DFT results

HSE06 predicts that Be₃H₄ClF (space group P1) has a V/N of 11.0 A^3/atom. r²SCAN gives LiCuFe₄O₈ (space group R3m) a V/N of 10.1 A^3/atom. r²SCAN+rVV10 gives KGe₂I₅ (space group I4/mcm) a V/N of 36.5 A^3/atom. r²SCAN+rVV10 gives Hf2Br3Cl3 (space group P-62m) a V/N of 28.3 A^3/atom. r²SCAN predicts that SrNi₃O₆ (space group P2/m) has a V/N of 12.3 A^3/atom. r²SCAN gives Cs₂NaCu₃F₁₂ (space group C2) a V/N of 15.2 A^3/atom. r²SCAN gives BaCdTl (space group Pnma) a V/N of 33.1 A^3/atom. r²SCAN+rVV10 predicts that RbLi2YSb2 (space group P-3m1) has a V/N of 28.3 A^3/atom. r²SCAN gives Ra₂LuBiO₆ (space group Fm3̄m) a V/N of 16.0 A^3/atom. HSE06 gives Cu₂MgS₂ (space group I4̄2d) a V/N of 20.7 A^3/atom. HSEsol gives Cu₂BH₃S₄ (space group Cm) a V/N of 13.2 A^3/atom. r²SCAN predicts that Ba₂AsI (space group R3̄m) has a V/N of 42.3 A^3/atom.